Calculated properties

With DD-r2SCANH, we obtain for Sc2O2BrI [P4mm] a calculated lowest direct bandgap of 4.504 eV.
Calculations on CoNi2Cu3Sn6 [R-3] with PBEsol yield a calculated band gap of 0.00 eV.
Calculations on CsCdTlCl6 [P312] with r²SCAN (remark: doubtful) yield a m_h* (harmonic average over directions) of 8.524 m₀.
With BEEF-vdW, we obtain for CuAl [Pm-3m] (+2.4% biaxial strain in the (001) plane) a mean density of states in a window of roughly ±0.2 eV centred on E_F of 0.306 states/eV per atom, a mean Fermi speed of 9.588 10⁵ m/s and a direction-averaged in-plane stress σ_ip (positive for tension) of -2.016 GPa.